PBE gives CoNiSi2 [P21] a DOS near E$_F$ (about ±0.2 eV) of 0.420 states/eV per atom.
PBEsol gives the (11$\bar{2}$0) face of Rh1 Ru1 [P$\bar{6}$m2] (film thickness 5.4 Å) a DOS near E$_F$ (about ±0.2 eV) of 1.823 states/eV per atom.